Simulation summary

formula & case & functional & remark & effective CN of Ho & mean bond length of holmium atoms [angstrom] & effective CN of Hf & mean bond length of hafnium atoms [angstrom] & effective CN of O & mean bond length of oxygen atoms [angstrom] \\
\hline
tetragonal (P42/nmc) HfO2 with Ho on 18.8% of the cation sites and compensating vacancies on 4.69% of the O sites & stress-free, one quasi-random Hf26Ho6O61 cell & r²SCAN+rVV10 & the tetragonal cell is distorted, and is tetragonal only on average; nearer to cubic than to tetragonal & 7.2 & 2.316 & 6.7 & 2.135 & 3.5 & 2.158 \\